- substitutional Si on the Hf site with a paired O vacancy at the 180° domain boundary on the (100) plane in polar Pca2₁ Hf0.5Zr0.5O2, tetragonal pattern reversed, polar layers in register, cation planes ordered alternately along c, charge 0, pair at (0, 0, 0) and (0.25, -0.25, 0.25) (non-polar parent cell), 3-fold O site, 1 defect per 51 Å² of wall, wall migration in which O crosses the cation plane: HSE06 on r²SCAN+rVV10 geometries (remark: not checked against measurements; the defect partly reverses its neighbours; the wall slides freely from some places; an upper bound) overall energy barrier for the domain wall to pass the defect, easier direction 1.235 eV, overall DW propagation barrier across the defect site (harder direction) 1.497 eV